Calculated properties

tetragonal SrZn12 in I4/mmm, No. 139; r²SCAN; volume per atom 15.9 Å^3/atom
orthorhombic MgHf3Zn2Al18 in Pmmm, No. 47; r²SCAN; volume per atom 16.5 Å^3/atom
orthorhombic SrScHf2N4 in Imma, No. 74; r²SCAN; volume per atom 12.9 Å^3/atom
K2MgSiTe2Se2 in P-421m; r2SCAN+rVV10; volume per atom 29.2 Å^3/atom
hexagonal TiH6C2P2O6 in P63, No. 173; r2SCAN+rVV10; volume per atom 12.2 Å^3/atom
CuS4O13 in P-1; r2SCAN+U+rVV10; volume per atom 12.9 Å^3/atom
rhombohedral KZr4N5 in R-3m, No. 166; r²SCAN; volume per atom 13.3 Å^3/atom
orthorhombic AlSi2C2N in Cmc21, No. 36; r²SCAN; volume per atom 10.4 Å^3/atom